Computed values

formula  space group  case  method  result
orthorhombic Ti₂V₃  Fmmm  -  DFT-r2SCAN  mass density 5.584 g/cc; average nearest-neighbor distance 2.530 Å; a-axis length 3.076 Å; length of lattice vector b 4.506 Å; cell parameter along the c axis 21.33 Å; mean distance between the titanium site and the 14 closest atoms 2.951 Å
monoclinic MgVAsO₂F₈  Cm  lattice fixed to that of MgNbVO₂F₈  SCAN  computed bandgap 2.33 eV
rhombohedral ordered Cd₀.₂Hg₀.₈Se₀.₂Te₀.₈  R3m  biaxial ε∥ = +3%, (112̄0) plane  HSE12s  energy relative to the unstrained structure 13.64 meV atom⁻¹; ⟨σ∥⟩ (tension positive) 2.128 GPa
monoclinic AgSbO₂  C2/c  lattice fixed to that of NaSbO₂  DFT-HSE06  computed smallest valence-to-conduction band gap at the same k-point 2.199 eV